DFT results

According to r²SCAN+D3(BJ)-ATM, Sr₃Be₃Sb₂AsH₃ (#146) (remark: doubtful: it includes the strain energy of another functional's geometry) has an E_form of -0.78 eV per atom.

According to SG4, K₃F₂Br (#71) (+3% uniaxial strain along [100]) has an atomic volume of 26.0 Å^3/atom.

At the DFT (PBEsol) level, CaZnAuAl (Cmc21) shows an atomic volume of 19.3 Å^3/atom.

At the SevenNet-l3i5 (machine-learned potential) level, NbTiN (P4/nmm) shows a B_0 of 183 GPa.

At the r²SCAN+SOC level, TiPdAl (P63/mmc) (-1% biaxial strain in the (0001) plane) shows an electronic DOS in a window of about ±0.2 eV centered on the Fermi energy of 0.721 states/eV per atom, an elastic strain energy of 2.352 meV per atom and a mean in-plane stress σ_∥ (positive = tensile) of -2.575 GPa.

According to LC-ωPBE, Eu2FeH6 (Fm-3m) (-1% biaxial strain in the (001) plane) has a magnetic moment per atom of 1.56 μ_B/atom.

At the hybrid DFT (HSE06) level, IrNiSi₂ (#26) shows an E_form of -0.70 eV per atom.

At the DFT (r2SCAN) level, W₂Ag₂CuAl₃ (#99) shows an intrinsic resistivity at 300 K of 54.0 μΩ cm.